First-principles data

Calculations on Co4Fe2GaIn (P4/mmm) with PET-OMat-S (machine-learned potential) yield a V/N of 12.5 A^3/atom.
With B1WC, we obtain for a neutral Cu vacancy in NaCu2H2Se2O10 (C2/m) (34-atom cell) a calculated largest gap near EF of 2.107 eV, a calculated occupied-unoccupied gap of 0.764 eV, a total spin moment ms of the cell of 1 Bohr magnetons and a largest on-site spin moment of 0.362 Bohr magnetons.
Calculations on the neutral O(i) defect in Fe3Ge2La (P6_3/mmc) (36-atom cell) with r²SCAN (remark: doubtful: the cell's symmetry or starting geometry may have kept it from a lower structure) yield a greatest distance moved by any host atom of 0.113 Å.
Calculations on the Cl(Te) defect in Hf3S3Se2Te (P3m1) (1 in 4) with PET-OMat-S (machine-learned potential) (remark: doubtful: it includes the strain energy of another functional's geometry) yield a ΔE_sub of -1.43 eV.
Calculations on the (11-20) surface plane of Ag2NaSe2Tl (P-3m1) (8.9 Å film) with SevenNet-0 (machine-learned potential) yield a surface formation energy of 0.22 J/m^2.
Calculations on MnNb2Pd (P4/mmm) with PBEsol yield a D(E) averaged from about 0.4 eV below to about 0.4 eV above EF of 0.838 states/eV per atom.
Calculations on the neutral Ba(Sr) defect in Ba3Sb3Sr2 (P6_3/mcm) (32-atom cell) with PBEsol yield a D(E) averaged from about 0.4 eV below to about 0.4 eV above EF of 0.478 states/eV per atom.
Calculations on the (11-20) surface of Ni3Cu (R-3m) (6.2 Å film) with PBEsol yield a D(E) averaged from about 0.2 eV below to about 0.2 eV above EF of 1.502 states/eV per atom, a DOS spin polarization near EF of -71.22 % and a largest on-site spin moment of 0.771 Bohr magnetons.
With r²SCAN+D3(BJ)-ATM, we obtain for the As(Zn) defect (site 2 of 3) in 6H-zinc(II) sulfide (P6_3mc) (1 in 24) a total spin moment ms of the cell of 1 Bohr magnetons and a largest on-site spin moment of 0.377 Bohr magnetons.
With r²SCAN, we obtain for the (101) surface plane of AgAl4 (I4/mmm) (11.4 Å film) a surface formation energy of 1.02 J/m^2.
Calculations on Y2Sc4P2As3Sb (Cm) with r²SCAN-L (remark: doubtful: it includes the strain energy of another functional's geometry) yield a mixing energy relative to Sc6P2As3Sb and Y6P2As3Sb in the C2/m structure of 27.59 meV atom⁻¹.
With HSE06, we obtain for the (001) surface plane of β-Cu4Ti (6.4 Å film) (remark: doubtful: it includes the strain energy of another functional's geometry) a surface formation energy of 1.78 J/m^2.
With r²SCAN, we obtain for a (100)-oriented film of NSc3Si (about 9 Å thick (on the ordered crystal's own axes), with Lu for the outermost Sc) an E_vac − EF of 2.90 eV.
Calculations on the (010) surface plane of S5Sc6Si (C2/m) (16.5 Å film) with EV93 yield a D(E) averaged from about 0.2 eV below to about 0.2 eV above EF of 0.516 states/eV per atom.
With r²SCAN, we obtain for Cd3S3TeZn (P1) a unit-cell edge length a of 4.198 Å, a cell parameter along the b axis of 9.355 Å and a c of 11.06 Å.
Calculations on the Zr(Ta) defect in AlNb2Ta (P4/mmm) (1 in 8) with PET-OMat-S (machine-learned potential) yield a ΔE_sub of 0.33 eV.
Calculations on the (100) surface of Nb2W3Mo6 (C2/m) (14.2 Å film) with LDA yield an E_vac − EF of 3.86 eV.
Calculations on a free-standing 2D crystal of HfSe2TaTe2 (P2/m) (1 layer) with HSE06+D3(BJ) yield a D(E) averaged from about 0.2 eV below to about 0.2 eV above EF of 0.374 states/eV per atom.
Calculations on the neutral Ga(Sb) defect (next to 2 Al and 2 Ga) in AlGa3Sb4 (C222_1) (32-atom cell) with r²SCAN+D3(BJ)-ATM (remark: doubtful: the moment doesn't fit the electron count, so bands are partly filled on this k-mesh) yield a total spin moment ms of the cell of 0.887 Bohr magnetons and a largest on-site spin moment of 0.109 Bohr magnetons.
Calculations on Cs3F8Rb (Immm) with r²SCAN yield a bulk modulus B0 of 22 GPa.
Calculations on a (100)-oriented film of Al2Co2Ti (about 11 Å thick, with Cu for the outermost Al) with PBEsol yield an E_vac − EF of 4.18 eV.
Calculations on the (11-20) surface plane of La2Zn2Zr3 (R3m) (7.6 Å film) with r²SCAN+SOC yield an E_vac − EF of 3.31 eV.
With r²SCAN, we obtain for the P(O) defect in FeO6Sr2Ta (Fm-3m) (1 in 24) (remark: not the ground state) a largest on-site spin moment of 4.048 Bohr magnetons.
With HSE06, we obtain for the (001) surface plane of Ca8In2Pt (C2/m) (13.5 Å film) (remark: doubtful: it includes the strain energy of another functional's geometry) a surface formation energy of 0.72 J/m^2.